Compound & Space group & Functional & Result \\
\hline
ordered ZrIn$_{0.8}$Ga$_{0.2}$ & #123 & r2SCAN & Zr 4d PDOS per atom integrated over occupied states 3.1; Zr 4d-band center vs. E$_F$ (occupied states) -1.61 eV; In 5s PDOS per atom integrated over occupied states 1.1; In 5s-band center vs. E$_F$ (occupied states) -6.15 eV; In 5p PDOS per atom integrated over occupied states 2.3; In 5p-band center vs. E$_F$ (occupied states) -2.78 eV \\
magnesium mercury fluoride Mg$_2$HgF$_6$ & #162 & r2SCAN & Hg 5d PDOS per atom integrated over occupied states 9.9; centre of gravity of the occupied Hg 5d states with respect to the top of the valence band -3.24 eV; F 2p PDOS per atom integrated over occupied states 5.8; centre of gravity of the occupied F 2p states with respect to the top of the valence band -2.21 eV \\
magnesium molybdenum cobalt boride Mg$_2$MoCo$_5$B$_2$ & #127 & r2SCAN & Mo 4d PDOS per atom integrated over occupied states 5.4; Mo 4d-band center vs. E$_F$ (occupied states) -3.10 eV; Co 3d PDOS per atom integrated over occupied states 7.9; Co 3d-band center vs. E$_F$ (occupied states) -2.11 eV; B 2p PDOS per atom integrated over occupied states 2.8; B 2p-band center vs. E$_F$ (occupied states) -4.40 eV \\
cobalt manganese chromium oxide CoMnCrO$_4$ & #91 & r2SCAN+U & O 2p PDOS per atom integrated over occupied states 5.1; centre of gravity of the occupied O 2p states with respect to the top of the valence band -4.59 eV \\
strontium aluminum arsenide Sr$_3$AlAs$_3$ & #62 & r2SCAN+rVV10 & Al 3p PDOS per atom integrated over occupied states 1.9; As 4s PDOS per atom integrated over occupied states 1.7; centre of gravity of the occupied As 4s states with respect to the top of the valence band -9.85 eV; As 4p PDOS per atom integrated over occupied states 4.6; centre of gravity of the occupied As 4p states with respect to the top of the valence band -1.58 eV \\
barium yttrium rhenium oxide Ba$_3$Y$_2$ReO$_9$ & #164 & r2SCAN & Ba 5p PDOS per atom integrated over occupied states 5.9; Ba 5p-band center vs. E$_F$ (occupied states) -13.13 eV; Y 4d PDOS per atom integrated over occupied states 1.3; Y 4d-band center vs. E$_F$ (occupied states) -3.98 eV; Re 5d PDOS per atom integrated over occupied states 4.0; Re 5d-band center vs. E$_F$ (occupied states) -6.35 eV \\
gold tin sulfide Au$_2$SnS$_3$ & #36 & r2SCAN+rVV10 & Au 5d PDOS per atom integrated over occupied states 9.6; centre of gravity of the occupied Au 5d states with respect to the top of the valence band -2.98 eV; Sn 5s PDOS per atom integrated over occupied states 1.2; centre of gravity of the occupied Sn 5s states with respect to the top of the valence band -8.79 eV; Sn 5p PDOS per atom integrated over occupied states 2.0; S 3p PDOS per atom integrated over occupied states 4.6 \\
Pd7Pt3 & C2/m & r2SCAN & Pd 4d PDOS per atom integrated over occupied states 9.2; Pd 4d-band center vs. E$_F$ (occupied states) -2.72 eV; Pt 5d PDOS per atom integrated over occupied states 8.9; Pt 5d-band center vs. E$_F$ (occupied states) -3.04 eV \\
LaNiRhAs2 & P4/nmm & r2SCAN & La 5d PDOS per atom integrated over occupied states 2.2; La 4f PDOS per atom integrated over occupied states 0.2; La 4f-band center vs. E$_F$ (occupied states) -2.18 eV; Ni 3d PDOS per atom integrated over occupied states 8.8; Ni 3d-band center vs. E$_F$ (occupied states) -2.43 eV; Rh 4d PDOS per atom integrated over occupied states 8.3 \\
MgGaSn$_2$ intermetallic & #65 & r2SCAN & Ga 4s PDOS per atom integrated over occupied states 1.5; Ga 4s-band center vs. E$_F$ (occupied states) -5.07 eV; Ga 4p PDOS per atom integrated over occupied states 1.9; Ga 4p-band center vs. E$_F$ (occupied states) -4.20 eV; Sn 5s PDOS per atom integrated over occupied states 1.6; Sn 5s-band center vs. E$_F$ (occupied states) -6.83 eV \\
PrCuSn$_2$ intermetallic & #63 & r2SCAN & Sn 5p PDOS per atom integrated over occupied states 2.9; Sn 5p-band center vs. E$_F$ (occupied states) -3.33 eV \\
Zr$_3$Co$_2$Zn intermetallic & #123 & r2SCAN & Zr 4d PDOS per atom integrated over occupied states 3.3; Zr 4d-band center vs. E$_F$ (occupied states) -2.02 eV; Co 3d PDOS per atom integrated over occupied states 7.7; Co 3d-band center vs. E$_F$ (occupied states) -2.39 eV; Zn 3d PDOS per atom integrated over occupied states 9.9; Zn 3d-band center vs. E$_F$ (occupied states) -7.17 eV \\